Computed values

At the HSE06 level, Ga2InAs3(100) (space group C2) (6.1 Å thick film) shows a mean NN distance of 2.480 Å, a slab thickness d between the centres of the outermost atoms of 4.498 Å and a shortest interatomic distance of 2.423 Å.
According to r²SCAN, Nb3Ti3GeSi2(10-10) (space group P-62m) (5.9 Å thick film) has a mean NN distance of 2.585 Å, a slab thickness d between the centres of the outermost atoms of 4.369 Å and a shortest interatomic distance of 2.531 Å.
According to HISS+SOC, a sheet of MoWS3Se (space group Pmc2_1) (3 layers thick) (remark: doubtful) has an E_vac − E_CBM of 5.0 eV.
At the GGA-PBEsol level, a substitutional O impurity at the Cl site (OCl) in BiCoTlCl6 (space group P312) (1 out of 18) shows a computed energy gap between occupied and unoccupied states of 0.155 eV.
At the EAM (force field) level, Pd6Au5Ag (space group P2/m) shows a VRH shear modulus G of 38.40 GPa, a VRH Young's modulus of 107.3 GPa, a ν_H of 0.397, a longitudinal sound speed in the polycrystalline material of 3.846 km/s, an aggregate shear-wave velocity V_S of 1.591 km/s and a Debye temperature Θ_D from the average sound velocity of 213.6 K.
According to HISS, a neutral Sb antisite on the Te site (SbTe) (4-fold site) in a sheet of Sb2Te5 (supercell of 35 atoms) has a VBM depth below vacuum of 5.5 eV.
According to HLE17, a substitutional As impurity at the Mg site (AsMg) in MgSiO3 post-perovskite (1 out of 6) has a computed largest eigenvalue gap in the neighborhood of the Fermi level of 3.226 eV and a computed energy gap between occupied and unoccupied states of 1.641 eV. Experiment gives undoped MgSiO3 (enstatite, Pbca) a band gap of 8.8 eV (300 K, normal-incidence specular reflectance).
According to HSE06, In2Pd4La (space group I4/mmm) (remark: doubtful: it includes the strain energy of another functional's geometry) has a ΔH_f of -0.9 eV atom⁻¹.
At the HSE06 level, a neutral Te vacancy (VTe) in BiAgTe2 (space group R-3m) (supercell of 28 atoms) shows a computed largest eigenvalue gap in the neighborhood of the Fermi level of 0.447 eV and a computed energy gap between occupied and unoccupied states of 0.447 eV. When undoped BiAgTe2 (rocksalt (B1), Fm-3m) is measured, the band gap is 0.3 eV.
According to LDA, a substitutional Se impurity at the Si site (SeSi) in zircon-type ZrSiO4 (1 out of 6) (remark: doubtful: it includes the strain energy of another functional's geometry) has a ΔE_sub of 9.0 eV.
At the HSE06+D3(BJ) level, a substitutional Pt impurity at the Au site (PtAu) (next to 2 Br) in Au4FBr3 (space group Cmm2) (1 out of 16) shows a computed largest eigenvalue gap in the neighborhood of the Fermi level of 1.240 eV and a computed energy gap between occupied and unoccupied states of 0.000 eV.
According to PET-OMat-S (machine-learned potential), a substitutional Rh impurity at the Pt site (RhPt) in pyrite-type PtN2 (1 out of 16) has a ΔE_sub of -0.4 eV.
At the HSE06 level, a neutral Ba vacancy (14-fold site) in Ba4Ag2O (space group P21/m) (28-atom cell) shows an average DOS within approximately ±0.4 eV of the Fermi level of 0.575 states/eV per atom.
At the GGA-PBEsol level, Sn5PbSeS5 (space group P1) shows a theoretical density of 5.890 g cm⁻³, a mean NN distance of 2.843 Å, a cell parameter a of 7.102 Å, a lattice parameter b of 7.102 Å, a lattice parameter c of 7.113 Å and an average distance between Se and its 6 nearest neighbours of 2.957 Å.
According to GGA-PBEsol, a neutral O interstitial in K2H2FeOF5 (space group C2/c) (44-atom cell) has a total spin moment m_s of the cell of 20 μB and a maximum spin magnetic moment on a single atom of 4.003 μB.
According to SCAN+rVV10, the (100) surface of Sr4Sb2N (space group I4/mmm) (12.6 Å film) has an average DOS within approximately ±0.2 eV of the Fermi level of 0.734 states/eV per atom.
At the r²SCAN level, a neutral Ir vacancy (VIr) in Co4IrNb (space group F-43m) (supercell of 24 atoms) shows an average DOS within approximately ±0.4 eV of the Fermi level of 0.935 states/eV per atom, a DOS spin polarization near E_F of -53.57 %, a total spin moment m_s of the cell of 26.3 μB and a maximum spin magnetic moment on a single atom of 1.843 μB.
According to MACE-MPA-0+D3(BJ) (machine-learned potential), SnGa4Sb2Te (space group Fmm2) has a volume of 29 Å³ per atom.
At the PET-OMat-S (machine-learned potential) level, Ca2GeS4 (space group Fddd) shows a VRH shear modulus G of 19.94 GPa, a VRH Young's modulus of 52.04 GPa, a ν_H of 0.305, a longitudinal sound speed in the polycrystalline material of 5.204 km/s, an aggregate shear-wave velocity V_S of 2.758 km/s and a Debye temperature Θ_D from the average sound velocity of 312.1 K.
According to PET-OMat-S (machine-learned potential), Ga2In2La3 (space group C2/m) has a lowest zone-centre optic mode frequency (negative when imaginary) of 54.69 cm⁻¹.
According to r²SCAN, Mo3V5(110) (space group P4/mmm) (4.3 Å thick film) has an average DOS within approximately ±0.2 eV of the Fermi level of 1.487 states/eV per atom.
According to HSE06, Mn substituting for Ni in YNiIn2 (space group Cmcm) (1 in 8) has a ΔE_sub of 1.1 eV.
At the PBEsol+D3 level, In2Al6As6BiSb (space group Cm) (remark: doubtful: it includes the strain energy of another functional's geometry) shows a mixing energy relative to InAl3As3Sb and InAl3As3Bi in the P3m1 structure of 0.177 meV per atom.
At the HSE06 level, Rb2PoBr6 (space group Fm-3m) shows a computed lowest direct band-gap energy E_dir of 3.605 eV.
At the SCAN+rVV10 level, the (11-20) surface of Al2PAs (space group R-3m) (7.2 Å film) (remark: doubtful: it includes the strain energy of another functional's geometry) shows a surface energy γ of 0.8 J/m^2.
According to GGA-PBEsol, CuGeP2(110) (space group I-42d) (7.5 Å thick film) has a surface energy γ of 0.9 J/m^2.
At the MGGAC level, the (100) surface of Co5Pd2 (space group C2/m) (8.4 Å film) shows a WF of 4.6 eV.
According to GGA-PBEsol, ZnPdZrMg(110) (space group F-43m) (4.6 Å thick film) has a WF of 4.0 eV.
According to GGA-PBEsol, RuZr4 (space group R-3m) has a volume of 20 Å³ per atom.
At the r²SCAN level, a substitutional Sb impurity at the Se site (SbSe) in AuAg3Se2 (space group I4_132) (1 out of 8) shows a cell parameter a of 10.06 Å, an average distance from the dopant site to its 7 nearest neighbors of 2.815 Å and a volume change per atom of 0.974 %.
At the GGA-PBEsol level, In2Al3AgSe8 (space group P-4) shows a bulk modulus of 33 GPa.
At the BEEF-vdW level, Ga substituting for Sn in Pt2SnSi2 (space group P63/mmc) (1 in 8) shows a ΔE_sub of -0.2 eV.